Calculated properties

We ran LDA on HfO2 (Pca2₁) doped with Ce at 12.5% of the cation sublattice (clamped to the polar phase's (001) plane at +2% biaxial strain, in its own lowest orientation, one quasi-random Hf28Ce4O64 cell) (remark: not checked against measurements) and found that its computed energy band gap (counting any defect levels) is 2.00 eV.

When BAs:Sn (F-43m, [Sn] = 1.1×10²¹ cm⁻³, 3.12% of the B sublattice) (periodic array of neutral dopants, at the undoped r2SCAN lattice, no spin-orbit coupling) is calculated with LAK on r2SCAN geometries (remark: not checked against measurements), the host-core-aligned shift of the valence band maximum (VBM) with doping is 0.012 eV, the spectral weight retained by the valence band edge is 96 %, the projection of the VBM state onto Sn is 3.4 %, the host-core-aligned shift of the conduction band minimum (CBM) with doping is -0.115 eV, the unfolded weight at the conduction band edge E_c is 96 % and the fraction of the conduction band edge state on tin is 5.2 %.

We ran r²SCAN on the recoil ejection of Ru from the surface of adsorbate-free Ru(10-10) (kick along the outward normal to the Ru atom, which has 8 Ru-Ru bonds to the surface and is outermost, 0.92 nm² cell at 0 K) (remark: this method missed its lab check on differences between elements' cohesive energies; r2SCAN probably overstates the slab's magnetism) and found that its E_removal (neutral Ru to infinite separation, unrelaxed) is 7.68 eV.

When N/RuO2(110) (single adatom, bare surface) is calculated with rev-vdW-DF2 (remark: not checked against measurements; one such structure, met by chance), the atomic adsorption energy with respect to the isolated atom, once incorporated into or reconstructing the surface is -4.652 eV.

We ran r2SCAN+rVV10 on 8.2 H atoms nm⁻² on initially bare Si0.5Ge0.5(100) with p(2×2) buckled dimers (1.23 nm² cell) (remark: a rebuilt layer, which a real surface needn't reach; one random arrangement of the alloy) and found that its initial mean Bader charge of surface Ge later bonded to 1 added H is 0.03 e, its ⟨q_Bader⟩ after modification, surface Ge coordinated by 1 added H is 0.15 e, its mean length of the intact back bonds to Ge, Si before the modification (surface Ge bonded to 1 H of the added atoms) is 2.489 Å and its mean length of the intact back bonds to Ge, Si after the modification (surface Ge bonded to 1 H of the added atoms) is 2.434 Å.

When Cr on Al's site in wurtzite AlN (P63mc) (charge +1, spin 1, about C3v symmetry, nucleus: Cr with 4 N at 1.86 to 1.89 Å, part of the defect and with the most spin) is calculated with DD-PBE0 on HSE06 geometries (remark: transition-metal guests' couplings missed their lab check; the orbital term is left out, and may be large), the Fermi contact hyperfine coupling of ⁵³Cr is 19.7 MHz and the anisotropic hyperfine constant b of ⁵³Cr (A∥ = a + 2b) is -2.54 MHz.

We ran GGA-PBEsol on the band of the Hf-Cl stretch of Cl bonded to Hf (2 modes per cell) at the reacting site after the step O-H* + HfCl4 → O-HfCl3* + HCl on (101) surface of low cristobalite (SiO2) carrying 2.4 Me3SiO and 2.4 OH groups per nm² (1.6 nm² cell) (remark: not checked against measurements; one of several forms of this termination; the product may have lower forms; less sure, as it couples to atoms that were held; rough, from few k-points) and found that its in-plane IR intensity per cell (x + y) is 150 km/mol.

We ran r2SCAN molecular dynamics on the recoil ejection of Br from the surface of Br/Al(111) at a coverage of 1.2 atoms/nm² (kick along the outward normal to the Br atom, which has 1 Br-Al bond to the surface and is outermost, 0.83 nm² cell at 0 K, one trajectory after a recoil of 3.66 eV, the departing fragment being the kicked atoms with any ligands that hung on them, less any that have broken away) and found that its Δz_frag at t = 17.5 fs is 0.50 Å, its Δz_frag at t = 38.52 fs is 1.04 Å, its Δz_frag at t = 61.86 fs is 1.53 Å, its Δz_frag at t = 94.65 fs is 2.03 Å, its Δz_frag at t = 147.63 fs is 2.50 Å and its Δz_frag at t = 178.79 fs is 3.00 Å.

We ran RPBE on Si diffusion along the coherent interface of W(001) with TiN(001) (matched at 1:1 surface cells, rotated by 0°, TiN strained by 5.9% and 5.9%) (remark: the same calculation in r2SCAN missed its lab check; an idealized interface) and found that its Si_W–V_W pair migration barrier along [010] is 2.50 eV and its Si_W–V_W pair migration barrier along [-100] is 2.50 eV.

We ran rev-vdW-DF2 on the band of the antisymmetric P-H stretch of PH2 bonded to Si (one mode per cell) at the reacting site after the step PH3(g) → PH2* + H* (at the two atoms of one dimer (bare Si and bare Si)) on clean 2×1-reconstructed Si0.25Ge0.75(001) surface (2.5 nm² cell) (remark: the product may have lower forms) and found that its mean length of the bonds involved in the stretch is 1.437 Å.

We ran harmonic transition-state theory on optB88-vdW//rev-vdW-DF2 on the reaction Rh(MeCp)(chd)* + O* → Rh(cyclo[C(CH2)CHCHCHCH])(chd)* + OH* on Rh(100) (chd: 1,3-cyclohexadiene) (remark: the same calculation in rev-vdW-DF2 missed its lab check on barriers; an adsorbed state has a lower form, perhaps behind a barrier) and found that its lg(k_f/s⁻¹) at 200 °C, site-normalised, unit coverages is 4.6, its lg(k_f/s⁻¹) at 300 °C, site-normalised, unit coverages is 5.9 and its lg(k_f/s⁻¹) at 400 °C, site-normalised, unit coverages is 6.8.

When parallel-stacked bilayer MgI2 in the AbC BcA configuration (sites lettered from the bottom, anions in capitals) is calculated with optB86b-vdW (remark: not checked against measurements), the E_VBM − E_vac (top side) is -6.481 eV and the E_C − E_vac,top is -3.024 eV.

We ran TASK on r2SCAN+rVV10 geometries on a ferroelectric Pca2_1 Hf0.5Zr0.5O2(001) film sandwiched between Pd(110) electrodes under short-circuit conditions (8 cation planes thick, ordered alloy, fcc Pd strained to fit the film, abrupt single-domain model, polarization counted from cubic fluorite) (remark: the same calculation in r2SCAN+rVV10 missed its lab check; an electrode reconstructed; includes any change in the interface's bonding) and found that its n-type Schottky barrier for P away from the electrode relative to P toward it is -0.50 eV.

We ran rev-vdW-DF2 on an ordered monolayer of the phosphonic acid C6H2F5O3P (R-PO(OH)2 → RPO3H* + ½ H2, R = pentafluorophenyl) on bare (110) surface of RuAl (2.66 molecules per nm², 1 per cell) (remark: this kind of calculation missed its lab check; r2SCAN+rVV10's magnetism here may be an artefact) and found that its monolayer thickness d between the uppermost atoms of the uncoated substrate and of the molecules, neglecting H is 8.5 Å.

We ran PBEsol on HSE06 geometries on Al on Zr's site next to Ta on Hf's site in HfZrO4 (Pc) (polar orthorhombic phase, Hf and Zr in alternate (001) planes, charge +1, spin 1/2, about C1 symmetry, nucleus: O with 1 Al at 1.98 Å, 1 Zr at 2.04 Å and 1 Hf at 2.15 Å, 2.43 Å from the atom with the most spin) (remark: a lower, rearranged state exists) and found that its ¹⁷O isotropic hyperfine coupling constant is -19.0 MHz, its anisotropic part b of the ¹⁷O hyperfine interaction (A∥ = a_iso + 2b) is -29.9 MHz, its electric quadrupole interaction constant eQV_zz/h of O-17 is -2.30 MHz and its atomic spin population (Voronoi partitioning) is 0.192 electrons.

When gallium-doped Hf0.25Zr0.75O2 in the polar Pca2_1 phase, Ga on 12.5% of cation sites with compensating V_O on 3.12% of O sites (stress-free, one quasi-random Zr21Hf7Ga4O62 cell, uniform polarization reversal with oxygen crossing the cation planes, through Pbcm) is calculated with LDA (remark: the same calculation in r2SCAN+rVV10 missed its lab check; the polar phase is strongly distorted; includes an atom's hop to another site; real films switch at far lower fields), the intrinsic coercive field for forward switching, from the steepest slope of the energy path is 16.8 MV/cm and the intrinsic coercive field from the maximum slope of the switching path, backward is 13.5 MV/cm.

When the aqueous cleavage of the Ge-O bond of GeF3-OSi(OH)3 (a cluster model of a silicate of Ge) by H2O2 (keeping its O-O bond) (3 further explicit waters, etchant at 1 mol/L, associative path) is calculated with r2SCAN-D4/SMD//B3LYP-D4 (remark: this method missed its lab check), the Gibbs free energy change at 25 °C on going from the separated reactants to transition state 4 (breaking of the Ge-O bond) is -12.3 kJ/mol and the G_rel of the product complex (25 °C, reference: infinitely separated reactants) is -19.5 kJ/mol.

We ran RPBE//rev-vdW-DF2 on the reaction Al(iPr-amd)* → Al* + iPr-amd* on Al-terminated Ni2Al3(10-11) (iPr-amd: N,N'-diisopropylacetamidinate) (remark: DFT didn't follow the whole path) and found that its activation energy (E_a) relative to the adsorbed reactant state is 0.60 eV.

When one impact of a neutral 35 eV Ar atom on adsorbate-free W(110) (incident along the normal, aimed at a point 0.1 Å from the middle of the widest gap between the top atoms, on a line that passes 1.57 Å from W at the top and 1.73 Å from W at the top, slab at 0 K, depths below the host's highest atom, negative above it) is calculated with r2SCAN molecular dynamics (remark: one trajectory, not a mean), the slab KE at t = 1 fs is 0.00 eV, the slab KE at t = 6 fs is 0.00 eV, the slab KE at t = 11 fs is 0.00 eV, the slab KE at t = 16.1 fs is 0.00 eV, the slab KE at t = 21.3 fs is 0.03 eV and the slab KE at t = 27.2 fs is 0.58 eV.

We ran rev-vdW-DF2 on the band of the antisymmetric deformation of CH3 bonded to N (mixed with the umbrella of CH3 bonded to N; the lower in wavenumber of 2 such; 2 modes per cell) at the reacting site after the step SiMe3(NMe2) → SiMe3* + NMe2* on uncovered GaN(10-10) (1.0 nm² cell) (remark: the product may have lower forms) and found that its mean harmonic wavenumber weighted by IR intensity is 1389 cm^-1.

We ran DLPNO-CCSD(T)/CBS//B3LYP-D4 plus ωB97M-V/SMD solvation on H2O + SiF3(OAl(OH)2(H2O)) → SiF3(OH) + Al(OH)3(H2O) (in water) (undissociated molecules at 1 mol/L in pure water, no explicit solvent) (remark: checked against only a few measurements) and found that its ΔG at 25 °C is 28.9 kJ/mol.

When the reaction AsH2C(CH3)3(g) + Cl* → AsHC(CH3)3* + HCl(g) (exchange with a surface group; the molecule's H atom bonds to the surface group's Cl atom, and the rest of the molecule stays on the surface) at a surface Ga atom on otherwise clean GaP(001)-2×4 with mixed dimers (a neighbouring P bears H, 2.36 nm² cell) is calculated with r2SCAN+rVV10, the change in the supercell dipole moment along the outward surface normal from the pre-reaction surface to the TS is 0.53 e Å and the μ_after − μ_before for the surface in this step (per cell, outward component, without any gaseous product) is 0.58 e Å.

We ran HSE06 on r2SCAN geometries on an O atom (bonded to 2 In and 2 Zn; 2.92 Å from the defect) at an O vacancy with one H 2.6 Å away (charge -1; as H on metal; the missing O was bonded to 1 In, 1 Ga and 2 Zn; the metals nearest to the vacant site are Ga at 1.6 Å, In at 1.7 Å, Zn at 2.2 Å, Zn at 2.3 Å and Zn at 3.6 Å) in amorphous InGaZnO_x (In/Ga/Zn molar ratio 2/1/1) (remark: such values missed their lab check; a learned potential made the glass; metals trap two of the electrons, and in HSE06 such forms are almost never as stable as charge +1) and found that its nuclear quadrupole coupling constant C_Q of ¹⁷O is 2.46 MHz.

We ran r2SCAN on HSE06 geometries on the N-Ti pair (N_{i}–Ti_{Si}) in 4H-carborundum (4H polytype, charge +2, spin 1/2, on the quasi-cubic site of Si, about Cs symmetry, nucleus: Si with 1 N at 1.83 Å and 3 C at 1.83 to 1.88 Å, 1.83 Å from the atom with the most spin) and found that its atomic spin population (Voronoi partitioning) is -0.001 electrons.